DFT results

MACE-MPA-0 (machine-learned potential) predicts that defect chalcopyrite CdAl2Te4 (I-4, No. 82) (+2% uniaxial strain along [100]) has an E_strained − E_unstrained of 1.134 meV per atom and a uniaxial normal stress (compression negative) of 0.535 GPa. SevenNet-l3i5 (machine-learned potential) predicts that Pd4GeSi3 (Pm, No. 6) (-3% biaxial strain in the (010) plane, other dimensions held) has an E_strained − E_unstrained of 30.20 meV per atom and an average in-plane stress (tensile positive) of -11.14 GPa. PET-OMat-S (machine-learned potential) gives L12 Fe3Ga (Pm-3m, No. 221) (-2.4% uniaxial strain along [001], other dimensions held) an E_strained − E_unstrained of 3.479 meV per atom and a uniaxial normal stress (compression negative) of -3.924 GPa. PET-OMAD-S+D3(BJ) (machine-learned potential) predicts that K3BiO3 (P2_13, No. 198) (-2.25% biaxial strain in the (111) plane, other dimensions held) has an E_strained − E_unstrained of 3.721 meV per atom and an average in-plane stress (tensile positive) of -1.475 GPa.